Computed values

r2SCAN meta-GGA run on rutile SnO₂ finished: energy separation between the two highest valence bands = 0.63 eV
r²SCAN+rVV10 run on Ag2SiSe3 [Cc] finished: energy separation between the two highest valence bands = 0.15 eV
r2SCAN meta-GGA run on H1 Mg1 P1 [#5] finished: energy separation between the two highest valence bands = 0.01 eV
r2SCAN meta-GGA run on K2Sc2SnO6 [C2/m] finished: energy separation between the two highest valence bands = 0.11 eV
r²SCAN+rVV10 run on C₃H₆F₃O₃SSe₂ [#2] finished: energy separation between the two highest valence bands = 0.49 eV
r²SCAN+rVV10 run on CeNBr [P4/nmm] finished: energy separation between the two highest valence bands = 0.00 eV
r2SCAN meta-GGA run on Ba1 O3 Po1 [#11] finished: energy separation between the two highest valence bands = 0.14 eV
r2SCAN meta-GGA run on Fr2 O3 Pb1 [#63] finished: energy separation between the two highest valence bands = 0.00 eV